{"compound": "C2/m TaSb2(001) on Pm-3m Ti3InN(110)", "method": "r2SCAN+rVV10", "W_sep [J/m^2]": 3.60, "smallest cross-interface atomic separation [Å]": 2.50, "ΔΦ (film relative to the substrate) [eV]": 0.283}
{"compound": "2D heterostructure antimonene/tungsten disulfide", "method": "r2SCAN+rVV10 with HSE06 band edges", "electron barrier from the bottom layer into the top layer [eV]": 0.373}
{"compound": "yttrium monoselenide (100) [Fm-3m]/tantalum nitride (10-10) [P-6m2] stack", "method": "r2SCAN+rVV10", "W_sep [J/m^2]": 1.93, "smallest cross-interface atomic separation [Å]": 2.49, "ΔΦ (film relative to the substrate) [eV]": -2.81}
{"compound": "lutetium nitride (100) [Fm-3m] deposited on zinc oxide (10-10) [P6_3mc]", "method": "r2SCAN+rVV10 with HSE06 band edges", "hole barrier from the film into the substrate [eV]": 2.00, "electron barrier from the substrate into the film [eV]": 0.542}
{"compound": "ruthenium/indium phosphide (100) interface", "method": "r2SCAN", "interfacial energy γ [J/m^2]": 0.393}
{"compound": "thorium mononitride (111) [Fm-3m]/gallium(III) sulfide (010) [Cc] stack", "method": "r2SCAN+rVV10", "smallest cross-interface atomic separation [Å]": 2.68}
{"compound": "R-3m MgAl2Se4(0001) on Fd-3m Ge(111)", "method": "r2SCAN+rVV10", "W_sep [J/m^2]": 0.469, "smallest cross-interface atomic separation [Å]": 3.57, "interface dipole [eV]": -0.282}
{"compound": "zinc selenide (110) [F-43m] deposited on lithium peroxide (10-10) [P6_3/mmc]", "method": "r2SCAN+rVV10 with HSE06 band edges", "hole barrier from the film into the substrate [eV]": -1.13, "electron barrier from the substrate into the film [eV]": -3.16}
{"compound": "copper gallium diselenide (110) [I-42d]/thallium chloride (110) [Pm-3m] stack", "method": "r2SCAN+rVV10", "W_sep [J/m^2]": 0.407, "smallest cross-interface atomic separation [Å]": 2.36, "interface dipole [eV]": 1.19}
{"compound": "a-Ta0.6Si0.4O2.3 on 4H-SiC", "method": "r2SCAN with hybrid band edges", "remark": "a learned potential made the glass; this method failed a lab check: barrier for electrons", "electron injection barrier [eV]": 0.847}
{"compound": "CdI2 on WSi2N4", "method": "r2SCAN+rVV10 with HSE06 band edges", "electron barrier from the bottom layer into the top layer [eV]": -0.584}
{"compound": "Mg2NF (101) [I4_1/amd] deposited on copper gallium diselenide (110) [I-42d]", "method": "r2SCAN+rVV10 with HSE06 band edges", "hole barrier from the film into the substrate [eV]": -1.71, "electron barrier from the substrate into the film [eV]": 0.603}
{"compound": "C11b FeAl2", "system": "partner: MgO(001), face: (0 0 1)", "method": "r2SCAN", "work of adhesion to MgO(001) (r2SCAN) [J/m^2]": 1.70, "Wad/W_coh on MgO(001) (r2SCAN)": 0.53, "r2SCAN interfacial energy with MgO(001) [J/m^2]": 0.99}
{"compound": "Nb4O5 (100) [P4_2/nmc]/gold (111) [Fm-3m] stack, lattice match 2", "method": "r2SCAN+rVV10", "W_sep [J/m^2]": 2.82, "smallest cross-interface atomic separation [Å]": 2.65, "ΔΦ (film relative to the substrate) [eV]": -1.19}
{"compound": "mercuric fluoride (100) [Fm-3m]/yttrium nitride (100) [Fm-3m] stack", "method": "r2SCAN+rVV10", "W_sep [J/m^2]": 2.15, "smallest cross-interface atomic separation [Å]": 2.15, "interface dipole [eV]": 3.34}
{"compound": "MgAl2C2 (10-11) [P-3m1]/selenium dioxide (100) [P4_2/mbc] stack", "method": "r2SCAN+rVV10", "W_sep [J/m^2]": 1.10, "smallest cross-interface atomic separation [Å]": 1.82, "interface dipole [eV]": -1.89}
{"compound": "HfTeS bilayer", "method": "r2SCAN+rVV10", "out-of-plane interlayer force constant per unit area [GPa/nm]": 52.3, "shear stiffness [GPa/nm]": 15.3, "vdW gap between facing atomic planes [Å]": 3.23}
{"compound": "Im-3m Na(100) on P4/nmm Ta2Se(001)", "method": "r2SCAN+rVV10", "W_sep [J/m^2]": 0.502, "smallest cross-interface atomic separation [Å]": 3.02, "ΔΦ (film relative to the substrate) [eV]": -1.04}
{"compound": "scandium oxide (110) [Ia-3]/cesium lead bromide (110) [Pm-3m] stack", "method": "r2SCAN+rVV10", "W_sep [J/m^2]": 0.687, "smallest cross-interface atomic separation [Å]": 2.20, "interface dipole [eV]": -0.979}
{"compound": "TaOsTe4 bilayer", "method": "r2SCAN+rVV10", "remark": "this method failed a lab check: work of separation", "work of separation W_sep [J/m^2]": 0.361}
{"compound": "BiAlO3 (11-20) [R3c]/yttrium orthoaluminate (001) [Pnma] stack", "method": "r2SCAN+rVV10", "W_sep [J/m^2]": 3.52, "smallest cross-interface atomic separation [Å]": 1.88, "interface dipole [eV]": 0.401}
{"compound": "P63/mmc Mo2GaC(0001) on Immm K2PtS2(011)", "method": "r2SCAN+rVV10 with HSE06 band edges", "remark": "this method failed a lab check: a barrier's change between two metals on one substrate", "n-type barrier height [eV]": 0.296, "p-type barrier height [eV]": 2.11}
{"compound": "aluminum (111) [Fm-3m]/Ba3P2O8 (0001) [R-3m] stack", "method": "r2SCAN+rVV10", "remark": "this method failed a lab check: work of separation", "W_sep [J/m^2]": 0.323}
{"compound": "ScPt3 (110) [Pm-3m]/sodium oxide (110) [Fm-3m] stack", "method": "r2SCAN+rVV10", "remark": "this method failed a lab check: work of separation", "W_sep [J/m^2]": 2.55}